Simulation summary

r2SCAN predicts that cerium-doped rutile GeO2 (P42/mnm), 6.25% Ge-site substitution, 2.2×10²¹ cm⁻³ (neutral dopant superlattice, lattice fixed at the undoped r2SCAN value, D2h site, without SOC) (remark: not checked against measurements; another form is close in energy, and other methods may prefer it) has a doped-to-undoped conduction band velocity ratio at the filling level for one electron per dopant, corrected for supercell band folding of 1.01, an unfolded conduction band (CB) weight at the Fermi level for an electron density equal to the dopant density of 79 %, a Ce character of the conduction band at the Fermi level corresponding to one electron per dopant of 2.6 % and a host CB weight on the substitution site before doping (at EF for one electron per dopant) of 3.3 %.
HSE06 on r²SCAN geometries predicts that Mo_Zn-doped Zn2SnO4 (P4122) at 12.5% site fraction, 3.1×10²¹ Mo/cm³ (r2SCAN cell dimensions of the dopant-free crystal, periodic neutral dopants on 6-coordinate sites with O ligands, spin-orbit effects excluded) (remark: not checked against measurements) has a folding-corrected band slope dE/dk at the Fermi surface relative to the undoped band's of 0.95, an unfolded spectral weight at the Fermi level of 94 %, a Mo contribution to the band at the Fermi level of 2.6 % and a projected weight of the undoped band on the atom to be replaced, at the Fermi surface of 1.8 %.
HSE06 on r²SCAN+rVV10 geometries gives Te-substituted 2H-WSe2 (P63/mmc, 2.08% of Se replaced, N_Te = 6.7×10²⁰ cm⁻³) (periodically doped bulk layered solid, neutral dopants, cell held at the pristine r2SCAN+rVV10 size and shape, no spin-orbit interaction) (remark: not checked against measurements) a doped-to-undoped conduction band velocity ratio at the filling level for one electron per dopant, corrected for supercell band folding of 1, an unfolded conduction band (CB) weight at the Fermi level for an electron density equal to the dopant density of 98 %, a Te character of the conduction band at the Fermi level corresponding to one electron per dopant of 1.2 % and a host CB weight on the substitution site before doping (at EF for one electron per dopant) of 0.5 %.